* initially bare monoclinic ZrO2 (-111) surface at a HBr coverage of 1.5 nm⁻², reaction HBr(g) → HBr(surface, split or whole), 1.33 nm² surface cell: HSE06//r2SCAN+rVV10 (remark: not checked against measurements) average ΔE of reaction over the coverage range from zero to the present coverage -1.87 eV, ΔEr averaged over the coverage interval starting at 0.8 nm⁻² and ending at this coverage -1.87 eV
* initially bare Mo(110), after adsorbing 10.7 Br per nm², reaction 1/2 Br2(g) → Br(surface), 0.84 nm² cell: r2SCAN+rVV10 (remark: this method missed its lab check) average ΔE of reaction over the coverage range from zero to the present coverage -2.21 eV, ΔEr averaged over the coverage interval starting at 7.2 nm⁻² and ending at this coverage -0.89 eV
* initially clean α-MoO3(010) surface with 7.0 O atoms per nm² each replaced by 2 F, reaction O(surface) + F2(g) → 2 F(surface) + 1/2 O2(g), 1.29 nm² surface cell: RPBE//r2SCAN+rVV10 (remark: not checked against measurements; a rebuilt layer, which a real surface needn't reach; the slab may be too thin) average ΔE of reaction over the coverage range from zero to the present coverage -3.66 eV
* rearranged form of amorphous Si3N4 with F and NH, after replacing 5.2 N per nm² by 3 F each, reaction N(surface) + 3 HF(g) → 3 F(surface) + NH3(g), 1.16 nm² surface cell: r2SCAN+rVV10 (remark: not checked against measurements; a rebuilt layer, which a real surface needn't reach; its edge-sharing tetrahedra may be unusually reactive; one patch of a glass that a learned potential made) average ΔE of reaction over the coverage range from zero to the present coverage -3.55 eV, ΔEr averaged over the coverage interval starting at 3.4 nm⁻² and ending at this coverage -2.80 eV
* Cl-adsorbed AlN(10-10) (θ = 2.2 Cl/nm², initially adsorbate-free surface), reaction HCl(g) → Cl(surface) + 1/2 H2(g), 0.93 nm² surface cell: r2SCAN+rVV10 (remark: not checked against measurements) average ΔE of reaction over the coverage range from zero to the present coverage -0.91 eV
* initially bare Ir(111), after adsorbing 7.9 I per nm², reaction I(g) → I(surface), 0.76 nm² cell: RPBE//r2SCAN+rVV10 (remark: r2SCAN+rVV10 missed its lab check) average ΔE of reaction over the coverage range from zero to the present coverage -1.57 eV
* Cu(110) surface carrying 2.8 adsorbed fluorine atoms per nm², with no termination before adsorption, reaction 1/2 F2(g) → F(surface), 0.72 nm² surface cell: r2SCAN+rVV10 (remark: this method missed its lab check) average ΔE of reaction over the coverage range from zero to the present coverage -3.46 eV, ΔEr averaged over the coverage interval starting at 1.4 nm⁻² and ending at this coverage -3.46 eV
* initially unpassivated, dimerized silicon (100) in the buckled p(2×2) structure, after adsorbing 5.1 bromine atoms per nm², reaction HBr(g) → Br(surface) + 1/2 H2(g), 1.18 nm² surface cell: RPBE//r2SCAN+rVV10 (remark: r2SCAN+rVV10 missed its lab check on metals) average ΔE of reaction over the coverage range from zero to the present coverage -1.47 eV